Calculated properties

With r²SCAN, we obtain for HgInGaSe4 [Aem2] (remark: doubtful: it includes the strain energy of another functional's geometry) a formation energy of -0.57 eV per atom.
With LDA, we obtain for orthorhombic Ba2PbSb2 [Cmc21, No. 36] a formation energy of -0.87 eV per atom.
With LDA, we obtain for tetragonal NaLiAu2Se2 [P4mm, No. 99] a formation energy of -0.46 eV per atom.
Calculations on trigonal ordered Ta0.5Nb0.5P [P3m1, No. 156] with r²SCAN (remark: doubtful: it includes the strain energy of another functional's geometry) yield a formation energy of -0.21 eV per atom.